Calculations on the (110) surface of AsLiO3 in C2/c (O (out of AsO2) termination above AsO (out of AsO2) and O, from the bulk band edges) with r2SCAN yield an electron affinity of 5.99 eV.
Calculations on the (111) surface of TaFeCoGa in F-43m (ending in half a plane of Fe over Ga and, on the other side, ending in half a plane of Fe over Ta) with r2SCAN yield an averaged surface energy E_surf of 2.63 J/m2 and an average of the principal surface stresses (mean of both faces, tension positive) of 2.6 N/m.
Calculations on Si vacancy in open-framework Si (Si24) in Cmcm (site 8f at 0 0.03 0.09) with r2SCAN with HSE06 band edges (remark: In silicon so small a cell misses the pairing of the vacancy's bonds, so +1 comes out stable, which it isn't, and in r2SCAN the levels were 0.4 eV off) yield a number of singly occupied orbitals in the 0 charge state of 0.00 and a number of singly occupied orbitals in the -1 charge state of 1.
Calculations on a self-trapped electron in HfTi3O8 in P-1 with r2SCAN yield a polaron self-trapping energy of 0.32 eV, an energy level below the conduction band minimum of 0.87 eV and an energy cost of the lattice distortion of 0.55 eV.
Calculations on Te incorporated on the Sb sublattice in DyLi3Sb2 in P-3m1 with r2SCAN with HSE06 band edges (remark: 4f levels left out) yield a (+/0) charge transition level above the VBM of 0.12 eV and a (+/0) charge transition level below the CBM of 0.01 eV.
Calculations on the (011) surface of C10H14CdN4O4 in P-1 (H termination above H (out of NH2), C, C (out of CN), C, H, N (out of CN), NH (out of NH2), H and C, from the bulk band edges) with r2SCAN+rVV10 yield an electron affinity of 0.57 eV.
Calculations on Br on Te's site in RuAsTe in P21/c (in the growth that favours it most) with r2SCAN with HSE06 band edges (remark: further charges may be stable) yield an E_form at the VBM (q = +1) of 0.19 eV and an E_form at the VBM (q = 0) of 1.74 eV.
With r2SCAN, we obtain for the (001) surface of BaGe2 in Pnma (Ba termination above 2 Ge, from the bulk band edges) an electron affinity of 2.13 eV.
Calculations on the (110) surface of L12 Rh3Ti (a half-occupied layer of Rh termination above TiRh) with r2SCAN yield a work function Φ of 4.30 eV.
Calculations on the (101) surface of stannite Cu2SiTe4Zn in I-42m (a half-occupied layer of Zn termination above Te, from the bulk band edges) with HSE06 yield a valence band maximum below the vacuum level of 5.23 eV.
Calculations on N incorporated on the S sublattice in Cu2GeHgS3Se in Cm (Wyckoff position 2a (0.89, 0, 0.75)) with r2SCAN with HSE06 band edges yield a (0/−) charge transition level above the VBM of 0.04 eV and a (0/−) charge transition level below the CBM of 0.90 eV.
Calculations on the (001) surface of Ag2HgSnTe2Se2 in C2 (ending in half a plane of Hg over Te, from the bulk band edges) with r2SCAN+rVV10 yield an electron affinity of 5.02 eV.
Calculations on the complex formed by B incorporated on the Si sublattice and interstitial H in beta-N4Si3 in P6_3/m with PBE0 yield a (0/2−) charge transition level above the VBM of 4.50 eV.
Calculations on the (130) surface of LuAlO3 in Imma (ending in half a plane of LuO over O, from the bulk band edges) with r2SCAN yield an electron affinity of 0.95 eV.
With r2SCAN+rVV10, we obtain for the (011) surface of K3AsS4 in Pnma (ending in S over KS, from the bulk band edges) an electron affinity of 2.82 eV.
Calculations on a statistically disordered mixed crystal of GaSb0.978N0.022 in F-43m with HSE06 yield an energy separation between the VBM and the lowest conduction band at the L point of 0.89 eV.
Calculations on interstitial Se in CdBeSe2 in Pna21 with r2SCAN with HSE06 band edges yield a (2+/+) charge transition level above the VBM of 0.28 eV, a (2+/+) charge transition level below the CBM of 2.53 eV, a (+/0) charge transition level above the VBM of 0.52 eV, a (+/0) charge transition level below the CBM of 2.29 eV, a (0/2−) charge transition level above the VBM of 2.67 eV and a (0/2−) charge transition level below the CBM of 0.15 eV.
Calculations on the (001) surface of tetragonal AlH4Na (2 H termination above NaAl, from the bulk band edges) with r2SCAN yield a valence band maximum below the vacuum level of 6.76 eV.
Calculations on the (001) surface of BeP2 in P41212 (ending in BeP over 2 P) with r2SCAN yield an isotropic surface stress f (tensile positive) of 0.0 N/m.
Calculations on Ge on Se's site in 2H-WSe2 in P63/mmc with r2SCAN+rVV10 with HSE06 band edges yield a free-to-bound emission linewidth at room temperature (electron capture in charge state 0) of 0.31 eV.
Calculations on the Ti vacancy in ordered inverse spinel O4TiZn2 with HSE06 (remark: further charges may be stable) yield a (−/2−) charge transition level above the VBM of 1.80 eV, a (−/2−) charge transition level below the CBM of 2.36 eV, a (2−/4−) charge transition level above the VBM of 2.14 eV and a (2−/4−) charge transition level below the CBM of 2.02 eV.
Calculations on the (111) surface of HoPd2Sn in Fm-3m (a half-occupied layer of Sn termination above Pd) with r2SCAN yield a work function Φ of 4.52 eV.
Calculations on antisite Ge on the Zn sublattice in kesterite Cu2GeS4Zn in I-4 (in the growth limit that most favours this defect) with r2SCAN with HSE06 band edges (remark: further charges may be stable) yield an E_form at the VBM (q = +2) of -0.25 eV, an E_form at the VBM (q = +1) of 0.42 eV and an E_form at the VBM (q = 0) of 1.34 eV.
With DD-RSH-CAM, we obtain for interstitial Nb in monoclinic AlNbO4 in C2/m a (5+/4+) charge transition level above the VBM of 2.79 eV, a (5+/4+) charge transition level below the CBM of 3.44 eV, a (4+/3+) charge transition level above the VBM of 2.94 eV, a (4+/3+) charge transition level below the CBM of 3.28 eV, a (3+/2+) charge transition level above the VBM of 3.91 eV and a (3+/2+) charge transition level below the CBM of 2.32 eV.